First-principles data

According to rev-vdW-DF2, HCO adsorbed on the (0001) surface of Ru precovered with 1.9 chd per nm² (1.59 nm² cell, chd: 1,3-cyclohexadiene) (remark: an adsorbed state may be short-lived) has a nearest-neighbour C_ads–Ru_surf distance of 1.98 Å, a nearest-neighbour O_ads–Ru_surf distance of 2.15 Å, a d_C–H of the adsorbed species of 1.12 Å and a d_C–O of the adsorbed species of 1.28 Å.